Calculated properties

| Formula | Space group | System | Theory | Quadrupole coupling constant C_Q(²⁷Al) [MHz] | Site spin magnetisation (Voronoi-cell integration) [electrons] |
|---|---|---|---|---|---|
| wurtzite AlN | P63mc | Cr on Al's site, charge 0, spin 3/2, about Cs symmetry, nucleus: Al with 4 N at 1.88 to 1.90 Å, 3.13 Å from the atom with the most spin, mean of 2 alike | r2SCAN on HSE06 geometries | 1.44 | 0.012 |
| alpha-Al2O3 | - | vacancy–Hf complex (VAl–HfAl), charge -3, spin 1/2, about C1 symmetry, nucleus: Al with 6 O at 1.85 to 2.01 Å, 3.62 Å from the atom with the most spin | PBEsol on HSE06 geometries | -5.52 | 0.005 |